Simulation summary

CoAl (C2/m, no. 12), (010) plane strained biaxially by +1%; PET-OMat-S (machine-learned potential); E_strain 1.905 meV/atom; mean in-plane normal stress in the tension-positive convention 2.466 GPa
Ba2ZnTeO6 (Fm-3m, no. 225), under biaxial strain of +2% in the (001) plane, other dimensions fixed; DFT (PBEsol); E_strain 8.082 meV/atom; mean in-plane normal stress in the tension-positive convention 4.784 GPa
TaN (P-62m, no. 189), (0001) plane strained biaxially by -1%; SevenNet-0 (machine-learned potential); E_strain 2.941 meV/atom; mean in-plane normal stress in the tension-positive convention -4.036 GPa
2H delafossite CuAlO2, (0001) plane strained biaxially by +2.4%; DFT (PBEsol); E_strain 11.10 meV/atom; mean in-plane normal stress in the tension-positive convention 7.462 GPa
R-Nb2O5, (001) plane strained biaxially by -2%; DFT-LDA; E_strain 14.21 meV/atom; mean in-plane normal stress in the tension-positive convention -8.264 GPa
InP, (001) plane strained biaxially by -1%; rev-vdW-DF2; E_strain 1.411 meV/atom; mean in-plane normal stress in the tension-positive convention -0.862 GPa
As, sheet, +1% biaxial strain in its plane; PBE+D3; E_strain 1.735 meV/atom; mean in-plane stress (σxx + σyy)/2 (negative in compression) 0.643 N/m
Rb5Cl3Br2 (Immm), +1% biaxial strain in the (001) plane, other dimensions held; optB88-vdW; E_strain 0.995 meV/atom; mean in-plane normal stress in the tension-positive convention 0.415 GPa